Calculations on the dissociation of aqueous [Sn(C<sub>2</sub>O<sub>4</sub>)(OH)<sub>2</sub>(H<sub>2</sub>O)<sub>2</sub>] into H⁺ and [Sn(C<sub>2</sub>O<sub>4</sub>)(OH)<sub>3</sub>(H<sub>2</sub>O)]⁻ (ligand, in any protonation state: oxalate) with LC-ωPBE-D3(BJ)/SMD//B3LYP-D4 with no outer waters and a literature proton hydration energy (remark: the same calculation in ωB97M-V/SMD missed its lab check; the method's mean absolute error on like measurements is 4.1 log units) yield a negative base-10 logarithm of the acid dissociation constant at 25 °C of 0.7.
With ωB97M-V/C-PCM//B3LYP-D4 with no outer waters and a literature proton hydration energy, we obtain for [Mg(C<sub>4</sub>H<sub>4</sub>O<sub>6</sub>)(H<sub>2</sub>O)<sub>5</sub>] = [Mg(C<sub>4</sub>H<sub>3</sub>O<sub>6</sub>)(H<sub>2</sub>O)<sub>4</sub>]⁻ + H<sub>2</sub>O + H⁺ in water (ligand, in any protonation state: L-tartrate) (remark: the same calculation in ωB97M-V/SMD missed its lab check) a negative base-10 logarithm of the acid dissociation constant at 25 °C of 18.1.
Calculations on [Fe(C<sub>2</sub>H<sub>3</sub>O<sub>2</sub>)(H<sub>2</sub>O)<sub>5</sub>]⁺(aq) = [Fe(C<sub>2</sub>H<sub>3</sub>O<sub>2</sub>)(OH)(H<sub>2</sub>O)<sub>4</sub>](aq) + H⁺(aq) (ligand, in any protonation state: acetate) with PBE0-D3(BJ)/SMD//B3LYP-D4 with no outer waters and a literature proton hydration energy (remark: the same calculation in ωB97M-V/SMD missed its lab check; the method's mean absolute error on like measurements is 4.1 log units) yield a negative base-10 logarithm of the acid dissociation constant at 25 °C of 11.5.
With LC-ωPBE-D3(BJ)/SMD//B3LYP-D4 with no outer waters and a literature proton hydration energy, we obtain for the aqueous ionization of [Ce(C<sub>2</sub>H<sub>6</sub>O<sub>7</sub>P<sub>2</sub>)(OH)(H<sub>2</sub>O)<sub>5</sub>]⁺ to [Ce(C<sub>2</sub>H<sub>5</sub>O<sub>7</sub>P<sub>2</sub>)(OH)(H<sub>2</sub>O)<sub>4</sub>] and H⁺ accompanied by H<sub>2</sub>O loss (ligand, in any protonation state: 1-hydroxyethane-1,1-diphosphonate) (remark: the same calculation in ωB97M-V/SMD missed its lab check; the method's mean absolute error on like measurements is 4.1 log units) a negative base-10 logarithm of the acid dissociation constant at 25 °C of 3.0.
Calculations on the aqueous equilibrium [Ga(C10H12N2O8)]⁻ + H2O ⇌ [Ga(C10H12N2O8)(OH)]²⁻ + H⁺ (ligand, in any protonation state: ethylenediaminetetraacetate) with r²SCAN-D4/SMD//B3LYP-D4 with no outer waters and a literature proton hydration energy (remark: the same calculation in ωB97M-V/SMD missed its lab check; the method's mean absolute error on like measurements is 4.0 log units) yield a negative base-10 logarithm of the acid dissociation constant at 25 °C of 12.2.
Calculations on the aqueous-phase deprotonation [Cu(C<sub>3</sub>H<sub>4</sub>N<sub>2</sub>)<sub>2</sub>(H<sub>2</sub>O)<sub>4</sub>]²⁺ → [Cu(C<sub>3</sub>H<sub>4</sub>N<sub>2</sub>)<sub>2</sub>(OH)(H<sub>2</sub>O)<sub>2</sub>]⁺ + H⁺ + H<sub>2</sub>O (ligand, in any protonation state: imidazole) with LC-ωPBE-D3(BJ)/SMD//B3LYP-D4 with no outer waters and a literature proton hydration energy (remark: the same calculation in ωB97M-V/SMD missed its lab check; the method's mean absolute error on like measurements is 4.1 log units) yield a negative base-10 logarithm of the acid dissociation constant at 25 °C of 6.9.
With LC-ωPBE-D3(BJ)/SMD//B3LYP-D4 with no outer waters and a literature proton hydration energy, we obtain for the aqueous-phase deprotonation [Hf(H<sub>3</sub>SiO<sub>4</sub>)(OH)(H<sub>2</sub>O)<sub>5</sub>]²⁺ → [Hf(H<sub>3</sub>SiO<sub>4</sub>)(OH)<sub>2</sub>(H<sub>2</sub>O)<sub>3</sub>]⁺ + H⁺ + H<sub>2</sub>O (ligand, in any protonation state: silicate) (remark: the same calculation in ωB97M-V/SMD missed its lab check; the method's mean absolute error on like measurements is 4.1 log units) a negative base-10 logarithm of the acid dissociation constant at 25 °C of -2.1.
Calculations on the formation of [CeF5(OH)]²⁻ from [CeF5(H2O)2]⁻ in water with release of H2O and H⁺ with r²SCAN-D4/SMD//B3LYP-D4 with 12 explicit outer waters (remark: the same calculation in ωB97M-V/SMD missed its lab check; the method's mean absolute error on like measurements is 2.6 log units) yield a negative base-10 logarithm of the acid dissociation constant at 25 °C of 8.4.
Calculations on [Cr(HSO<sub>4</sub>)(H<sub>2</sub>O)<sub>5</sub>]2+ = [Cr(SO<sub>4</sub>)(H<sub>2</sub>O)<sub>5</sub>]+ + H+ (aqueous) (ligand, in any protonation state: sulfate) with r²SCAN-D4/SMD//B3LYP-D4 with 12 explicit outer waters (remark: the same calculation in ωB97M-V/SMD missed its lab check; the method's mean absolute error on like measurements is 2.6 log units; a structure keeps a stray imaginary mode) yield a negative base-10 logarithm of the acid dissociation constant at 25 °C of -4.6.
Calculations on the aqueous equilibrium [Ca(C2H7O7P2)(H2O)5]⁺ ⇌ [Ca(C2H6O7P2)(H2O)5] + H⁺ (ligand, in any protonation state: 1-hydroxyethane-1,1-diphosphonate) with r²SCAN-D4/SMD//B3LYP-D4 with no outer waters and a literature proton hydration energy (remark: the same calculation in ωB97M-V/SMD missed its lab check; the method's mean absolute error on like measurements is 4.0 log units) yield a negative base-10 logarithm of the acid dissociation constant at 25 °C of 0.1.
With ωB97M-V/SMD//B3LYP-D4 with 12 explicit outer waters, we obtain for the aqueous equilibrium [Te(C4H3O6)(OH)4]⁻ ⇌ [Te(C4H2O6)(OH)4]²⁻ + H⁺ (ligand, in any protonation state: L-tartrate) (remark: this method missed its lab check; the method's mean absolute error on like measurements is 1.6 log units) a negative base-10 logarithm of the acid dissociation constant at 25 °C of 0.4 and a Δ<sub>r</sub>G⦵(25 °C) of 2.5 kJ mol⁻¹.
Calculations on the dissociation of aqueous [Sn(C<sub>6</sub>H<sub>4</sub>O<sub>2</sub>)(OH)<sub>2</sub>(H<sub>2</sub>O)<sub>2</sub>] into H⁺ and [Sn(C<sub>6</sub>H<sub>4</sub>O<sub>2</sub>)(OH)<sub>3</sub>(H<sub>2</sub>O)]⁻ (ligand, in any protonation state: catecholate) with ωB97M-V/SMD//B3LYP-D4 with 12 explicit outer waters plus a DLPNO-CCSD(T) correction found without them (remark: the same calculation in ωB97M-V/SMD missed its lab check; the method's mean absolute error on like measurements is 1.9 log units) yield a negative base-10 logarithm of the acid dissociation constant at 25 °C of 4.6.
With r²SCAN-D4/SMD//B3LYP-D4 with no outer waters and a literature proton hydration energy, we obtain for the conversion of aqueous [Cr(C<sub>2</sub>H<sub>8</sub>NO)(OH)(H<sub>2</sub>O)<sub>4</sub>]³⁺ into [Cr(C<sub>2</sub>H<sub>6</sub>NO)(H<sub>2</sub>O)<sub>4</sub>]²⁺, H<sub>2</sub>O and H⁺ (ligand, in any protonation state: ethanolamine) (remark: the same calculation in ωB97M-V/SMD missed its lab check; the method's mean absolute error on like measurements is 4.0 log units) a negative base-10 logarithm of the acid dissociation constant at 25 °C of -3.0.
With ωB97M-V/C-PCM//B3LYP-D4 with no outer waters and a literature proton hydration energy, we obtain for [Cd(C<sub>2</sub>O<sub>4</sub>)(H<sub>2</sub>O)<sub>4</sub>] = [Cd(C<sub>2</sub>O<sub>4</sub>)(OH)(H<sub>2</sub>O)<sub>2</sub>]⁻ + H<sub>2</sub>O + H⁺ in water (ligand, in any protonation state: oxalate) (remark: the same calculation in ωB97M-V/SMD missed its lab check) a negative base-10 logarithm of the acid dissociation constant at 25 °C of 9.4.
With LC-ωPBE-D3(BJ)/SMD//B3LYP-D4 with no outer waters and a literature proton hydration energy, we obtain for the conversion of aqueous [Hg(C<sub>3</sub>H<sub>4</sub>N<sub>2</sub>)(H<sub>2</sub>O)<sub>5</sub>]²⁺ to [Hg(C<sub>3</sub>H<sub>4</sub>N<sub>2</sub>)(OH)(H<sub>2</sub>O)]⁺ and H⁺ accompanied by loss of 3 H<sub>2</sub>O molecules (ligand, in any protonation state: imidazole) (remark: the same calculation in ωB97M-V/SMD missed its lab check; the method's mean absolute error on like measurements is 4.1 log units) a negative base-10 logarithm of the acid dissociation constant at 25 °C of -5.3.
With ωB97M-V/C-PCM//B3LYP-D4 with no outer waters and a literature proton hydration energy, we obtain for [Mn(C<sub>2</sub>HO<sub>4</sub>)(H<sub>2</sub>O)<sub>4</sub>]⁺(aq) = [Mn(C<sub>2</sub>O<sub>4</sub>)(H<sub>2</sub>O)<sub>4</sub>](aq) + H⁺(aq) (ligand, in any protonation state: oxalate) (remark: the same calculation in ωB97M-V/SMD missed its lab check) a negative base-10 logarithm of the acid dissociation constant at 25 °C of 0.0.
Calculations on [Ce(C<sub>6</sub>H<sub>5</sub>O<sub>7</sub>)(H<sub>2</sub>O)<sub>5</sub>]⁺(aq) = [Ce(C<sub>6</sub>H<sub>5</sub>O<sub>7</sub>)(OH)(H<sub>2</sub>O)<sub>4</sub>](aq) + H⁺(aq) (ligand, in any protonation state: citrate) with PBE0-D3(BJ)/SMD//B3LYP-D4 with 12 explicit outer waters (remark: the same calculation in ωB97M-V/SMD missed its lab check; the method's mean absolute error on like measurements is 2.2 log units) yield a negative base-10 logarithm of the acid dissociation constant at 25 °C of 6.3.
With ωB97M-V/C-PCM//B3LYP-D4 with no outer waters and a literature proton hydration energy, we obtain for the dissociation of aqueous [Mg(C<sub>3</sub>H<sub>2</sub>O<sub>4</sub>)(H<sub>2</sub>O)<sub>4</sub>] into H⁺ and [Mg(C<sub>3</sub>H<sub>2</sub>O<sub>4</sub>)(OH)(H<sub>2</sub>O)<sub>3</sub>]⁻ (ligand, in any protonation state: malonate) (remark: the same calculation in ωB97M-V/SMD missed its lab check) a negative base-10 logarithm of the acid dissociation constant at 25 °C of 14.3.
With PBE0-D3(BJ)/SMD//B3LYP-D4 with 12 explicit outer waters, we obtain for the aqueous ionization of [Co(C<sub>2</sub>H<sub>6</sub>O<sub>7</sub>P<sub>2</sub>)(H<sub>2</sub>O)<sub>4</sub>]⁺ to [Co(C<sub>2</sub>H<sub>5</sub>O<sub>7</sub>P<sub>2</sub>)(H<sub>2</sub>O)<sub>3</sub>] and H⁺ accompanied by H<sub>2</sub>O loss (ligand, in any protonation state: 1-hydroxyethane-1,1-diphosphonate) (remark: the same calculation in ωB97M-V/SMD missed its lab check; the method's mean absolute error on like measurements is 2.2 log units; a ligand is largely a radical, so the oxidation state is only formal) a negative base-10 logarithm of the acid dissociation constant at 25 °C of -5.1.
With r²SCAN-D4/SMD//B3LYP-D4 with 12 explicit outer waters, we obtain for [Pb(H<sub>3</sub>SiO<sub>4</sub>)(H<sub>2</sub>O)<sub>3</sub>]⁺(aq) = [Pb(H<sub>3</sub>SiO<sub>4</sub>)(OH)(H<sub>2</sub>O)<sub>2</sub>](aq) + H⁺(aq) (ligand, in any protonation state: silicate) (remark: the same calculation in ωB97M-V/SMD missed its lab check; the method's mean absolute error on like measurements is 2.6 log units) a negative base-10 logarithm of the acid dissociation constant at 25 °C of 5.0.
With LC-ωPBE-D3(BJ)/SMD//B3LYP-D4 with no outer waters and a literature proton hydration energy, we obtain for the aqueous ionization of [Ba(C<sub>2</sub>H<sub>4</sub>NO<sub>2</sub>)(H<sub>2</sub>O)<sub>8</sub>]⁺ to [Ba(C<sub>2</sub>H<sub>4</sub>NO<sub>2</sub>)(OH)(H<sub>2</sub>O)<sub>6</sub>] and H⁺ accompanied by H<sub>2</sub>O loss (ligand, in any protonation state: glycinate) (remark: the same calculation in ωB97M-V/SMD missed its lab check; the method's mean absolute error on like measurements is 4.1 log units) a negative base-10 logarithm of the acid dissociation constant at 25 °C of 18.7.
With PBE0-D3(BJ)/SMD//B3LYP-D4 with no outer waters and a literature proton hydration energy, we obtain for [Sc(C<sub>2</sub>O<sub>4</sub>)(H<sub>2</sub>O)<sub>5</sub>]⁺(aq) = [Sc(C<sub>2</sub>O<sub>4</sub>)(OH)(H<sub>2</sub>O)<sub>4</sub>](aq) + H⁺(aq) (ligand, in any protonation state: oxalate) (remark: the same calculation in ωB97M-V/SMD missed its lab check; the method's mean absolute error on like measurements is 4.1 log units) a negative base-10 logarithm of the acid dissociation constant at 25 °C of 5.0.
Calculations on the aqueous ionization of [ScCl<sub>2</sub>(H<sub>2</sub>O)<sub>5</sub>]⁺ to [ScCl<sub>2</sub>(OH)(H<sub>2</sub>O)<sub>3</sub>] and H⁺ accompanied by H<sub>2</sub>O loss with PBE0-D3(BJ)/SMD//B3LYP-D4 with no outer waters and a literature proton hydration energy (remark: the same calculation in ωB97M-V/SMD missed its lab check; the method's mean absolute error on like measurements is 4.1 log units) yield a negative base-10 logarithm of the acid dissociation constant at 25 °C of 0.6.
Calculations on the dissociation of aqueous [Ru(C<sub>10</sub>H<sub>13</sub>N<sub>2</sub>O<sub>8</sub>)(H<sub>2</sub>O)] into H⁺ and [Ru(C<sub>10</sub>H<sub>12</sub>N<sub>2</sub>O<sub>8</sub>)(H<sub>2</sub>O)]⁻ (ligand, in any protonation state: ethylenediaminetetraacetate) with PBE0-D3(BJ)/SMD//B3LYP-D4 with no outer waters and a literature proton hydration energy (remark: the same calculation in ωB97M-V/SMD missed its lab check; the method's mean absolute error on like measurements is 4.1 log units) yield a negative base-10 logarithm of the acid dissociation constant at 25 °C of 2.8.